Crystal, Symmetry, System, Theory, Remark, Work function [eV]
hexagonal Sc3GaO, "P63/mmc, No. 194", "(10-10)-oriented surface, 15.8 Å film", HSEsol, -, 4.0
monoclinic Sn5Se4, "P21/c, No. 14", "(010)-oriented surface, 8.5 Å film", hybrid DFT (HSE06), -, 4.5
Fe4Ni, -, "(10-11) film, about 8 Å thick ({733} on the underlying cubic axes), with Mn for the outermost Fe", GAM, -, 3.9
tetragonal BaMg2PtAu, "I4mm, No. 107", "(100)-oriented surface, 8.7 Å film", hybrid DFT (HSE06), -, 3.2
tetragonal LaPdBi2, "P4/nmm, No. 129", "(100)-oriented surface, 9.3 Å film", BLYP, -, 3.1
orthorhombic TaMo3CN, "Imm2, No. 44", "(100)-oriented surface, 8.5 Å film", DFT (PBEsol), -, 4.1
orthorhombic Fe7Co, "Fmmm, No. 69", "(110)-oriented surface, 5.9 Å film", DFT (PBEsol), doubtful, 5.3
HfGe2, -, "(100) film, about 8 Å thick", DFT (PBEsol), -, 4.6
tetragonal Ti3NbFe2, "P4/mmm, No. 123", "(110)-oriented surface, 6.2 Å film", DFT (LDA), -, 4.0
IrRh2In3, -, "(010) film, about 13 Å thick ({110} on the underlying cubic axes), with Zn for the outermost In", DFT (PBEsol), -, 4.8
monoclinic Sn3TeSe3, "P21/m, No. 11", "(100)-oriented surface, 8.8 Å film", DFT (PBEsol), -, 4.9
tetragonal BaGa3Al, "I4mm, No. 107", "(100)-oriented surface, 9.1 Å film", rev-vdW-DF2, -, 3.6